Formula  Case  Functional  Remark  Minimum Hirshfeld fragment spin population ρ_s among the NH₂ ligands  Maximum Hirshfeld spin population on a single amido ligand
gaseous SiCl(NH2)3⁺  doublet, cation of: triaminochlorosilane  ωB97X-D3(BJ)  -  0.00  0.48
gaseous InMe(NH2)2⁺  doublet, cation of: diamido(methyl)indium  ωB97X-D3(BJ)  a structure keeps a stray imaginary mode  0.02  0.96